Computed values

RPBE//r2SCAN+rVV10 gives an inhibitor layer of phenol (bound by phenol → C6H5O* + ½ H2) on clean copper (111) surface (1.48 nm² cell) (remark: r2SCAN+rVV10 missed its lab check on layers' densities and losses; the full layer is bonded otherwise than a lone molecule) a saturation coverage (until sites run out or further molecules gain over 0.5 eV less than the first) of 4.7 molecules per nm².

rev-vdW-DF2 predicts that CH3CH2CH2CH2 adsorbed on Sc/Si-terminated ScSi(010) (axes c < a < b) has a shortest bond from adsorbate C to surface Sc of 2.34 Å, a shortest bond from adsorbate H to surface Sc of 2.25 Å and a longest C-C bond length within the adsorbate of 1.53 Å.

transition-state theory on HSE06-D3(BJ)//r2SCAN+rVV10 gives the reaction O-H* + Hf(NEtMe)4 → O-Hf(NEtMe)3* + HNEtMe (Hf(NEtMe)4 = tetrakis(ethylmethylamido)hafnium) at a full inhibitor layer of acetic acid (bound by AcOH + OH* → C2H3O2* + H2O; 3.4 per nm²), less one molecule per cell, on a-SiO2 with an OH site density of 4.1 sites/nm² (1.45 nm² cell, gas at 10 Pa) (remark: not checked against measurements; from a constrained structure, not a true saddle; one patch of a glass that a learned potential made; the separated products may be too high; the slab has a lower form; with estimated vibrations) a log10 of the net rate per site in s⁻¹, ignoring competing reactions (150 °C) of 0.0, a log10 of the net rate per site in s⁻¹, ignoring competing reactions (250 °C) of -1.5 and a log10 of the net rate per site in s⁻¹, ignoring competing reactions (350 °C) of -2.5.

ωB97M-V//ωB97X-D3(BJ) predicts that gaseous MoH2(CH3)Cp has an energy of the triplet relative to the singlet of 25.5 kJ/mol.

PBE0-D3(BJ) gives the gas-phase reaction AlHMe2 + HF → AlHMeF + CH4 a magnitude of the transition state's imaginary frequency of 405 cm-1, a F-H distance in the transition state (breaking bond) of 1.029 Å, a Al-C distance in the transition state (breaking bond) of 2.061 Å, a C-H distance in the transition state (forming bond) of 1.637 Å and a Al-F distance in the transition state (forming bond) of 1.982 Å.

HSE06 on r2SCAN geometries gives an O atom (bonded to 3 In and 1 Ga at 2.01 to 2.27 Å) in amorphous phase of In-Ga-Zn-O with 3:1:1 cation stoichiometry (defect-free, quenched sample 3) (remark: such values missed their lab check; a learned potential made the glass) a quadrupole coupling C_Q of ¹⁷O of 2.90 MHz.

LAK on r2SCAN geometries predicts that an O atom (bonded to 1 In, 1 Ga and 1 Zn at 1.81 to 2.13 Å) in InGaZnO4 (amorphous, low density, 5.53 g/cm³) (defect-free, quenched sample 4) (remark: such values missed their lab check; a learned potential made the glass; the sign means little, as η is near 1) has a quadrupole coupling C_Q of ¹⁷O of 2.32 MHz.

r2SCAN ΔSCF predicts that an In atom (neighbours O at 2.04, 2.14, 2.23 and 2.31 Å; H at 1.86 Å; nearest metal In at 3.13 Å; 1.86 Å from the defect) at an O vacancy holding two H (charge 0; as two H on metals; the missing O was bonded to 3 In and 1 Zn; nearest metals In at 2.0 Å, In at 2.2 Å, In at 2.3 Å, Zn at 3.1 Å and Ga at 3.6 Å) in amorphous phase of In-Ga-Zn-O with 2:1:1 cation stoichiometry (remark: not checked against measurements; a learned potential made the glass) has a core-level In 3d binding-energy shift (relative to its element's mean in the defect-free film) of 0.30 eV.

ωB97X-D3(BJ) gives gaseous Ti(NMe2)(OH)⁺ (doublet, cation of: (dimethylamido)(hydroxo)titanium) a zero-point energy of 2.590 eV.

r2SCAN+rVV10 gives (Al_Zr, V_O) defect pair at the 180° domain wall parallel to (010) in the polar orthorhombic Pca2₁ phase of ZrO2 (with the tetragonal pattern kept and the polar layers in register, charge +1, defect at (0, 0, 0) and (-0.25, -0.25, 0.25) of the non-polar parent's cell, 3-fold O site, one defect per 54 Å² of wall, wall moving with oxygen staying in its cation tetrahedron) (remark: not checked against measurements) a barrier for the same area of wall without the defect of 0.096 eV.

r2SCAN meta-GGA gives the oxygen–oxygen complex (O_C–O_C) in 4H-CSi (4H polytype, charge +2, C1 symmetry, atom: the defect's O with the shorter distance to its nearest Si, with 3 Si as neighbours) a single-atom (Einstein) wavenumber (stiffest axis, with all other atoms held) of 587 cm-1, a single-atom (Einstein) wavenumber (middle axis, with all other atoms held) of 535 cm-1 and a single-atom (Einstein) wavenumber (softest axis, with all other atoms held) of 344 cm-1.

r2SCAN on HSE06 geometries gives substitutional technetium (Tc_Si) in c-Si (charge 0, spin 1/2, about D2d symmetry, nucleus: Si with 4 Si at 2.36 Å, 7.69 Å from the atom with the most spin, mean of 4 alike) a net spin on the atom (in its Voronoi cell) of 0.003 electrons.

DFT (PBEsol) predicts that Ir on Al's site paired with one Al vacancy in IrAl in Pm-3m (remark: the same calculation in r2SCAN missed its lab check on diffusion in compounds; pairs of vacancies form at almost no cost in this crystal) has an effective formation energy (stoichiometric crystal at 300 °C) of 2.98 eV.

r2SCAN meta-GGA predicts that Cl substituting for Co at the Σ5 (310)[001] symmetric tilt grain boundary in fluorite CoSi2 (1.12 solute atoms per nm²) (remark: not checked against measurements; a lower structure may exist) has a segregation energy from the same sort of site in bulk CoSi2 (negative if bound) (most stable site) of -0.75 eV.

harmonic transition-state theory on RPBE//rev-vdW-DF2 gives Ti(NH2)F* → Ti(NH)F* + H* on N/Ti-terminated TiN(100) (remark: the barrier may be too low, as DFT didn't follow the whole path) a log10 of the forward rate constant in s⁻¹ (200 °C) of 5.1, a log10 of the forward rate constant in s⁻¹ (300 °C) of 6.4, a log10 of the forward rate constant in s⁻¹ (400 °C) of 7.4 and a log10 of the backward rate constant in s⁻¹ (300 °C, per site at unit coverages) of 10.8.

PBE0-D3(BJ) gives the gas-phase reaction IrCl3 + H2 → IrHCl2 + HCl (remark: not checked against measurements) a reaction enthalpy at 298 K of -26.4 kJ/mol and a reaction entropy at 298 K and 1 bar of 22 J/(mol K).